Q: What does r2SCAN meta-GGA give for tetragonal vanadium trialuminide (space group I4/mmm) (D0₂₂, ideal shear in the (001)[010] system, relaxed (other stresses zero)) (remark: past the first instability in r2SCAN)?
A: The shortest V–Al bond length at peak stress among bonds present in the unstrained crystal is 2.57 Å, the largest separation of initially neighbouring vanadium and aluminum atoms at the highest stress reached is 3.39 Å, the d_min(Al–Al) at peak stress (neighbor pairs of the unstrained lattice) is 2.57 Å and the longest Al–Al bond length at peak stress (bonds as defined in the unstrained crystal) is 3.25 Å.